{"compound": "AlB2N2P", "space_group": "Cm", "system": "-1.5% uniaxial strain along [001]", "method": "HSE06@PBE", "computed minimum direct energy gap [eV]": 2.810}
{"compound": "Be4I5Br3", "space_group": "P1, #1", "system": "under 1 GPa", "method": "HSE06@PBE", "computed minimum direct energy gap [eV]": 5.040}
{"compound": "MgCdSn2O6", "space_group": "R3, #146", "system": "biaxially strained by +1% in the (0001) plane", "method": "PBE+D3", "computed minimum direct energy gap [eV]": 1.543}
{"compound": "thortveitite-type In2Ge2O7", "space_group": "C2/m", "system": "at 6 GPa", "method": "r²SCAN", "computed minimum direct energy gap [eV]": 2.982, "experiment": "In2Ge2O7 (C2/m) at ambient pressure: band gap 4.43 eV"}